{"compound": "trigonal V3Mn2Fe intermetallic", "space_group": "P-3m1", "system": "temperature: 300, mass of: V, mass: 100.0", "method": "Boltzmann equation in r2SCAN, with V's mass set to 100", "mean width of the phonons, as a share of their frequency, at 300 K by the Boltzmann equation in r2SCAN, with one element's mass changed [%]": 0.15, "share of the lattice thermal conductivity that is tunnelling between modes at 300 K by the Boltzmann equation in r2SCAN, with one element's mass changed [%]": 0.27, "share of the heat-carrying phonons' scattering that is by four-phonon collisions at 300 K by the Boltzmann equation in r2SCAN, with one element's mass changed [%]": 14.9, "free path beyond which half of the heat is carried at 300 K by the Boltzmann equation in r2SCAN, with one element's mass changed [nm]": 77.9}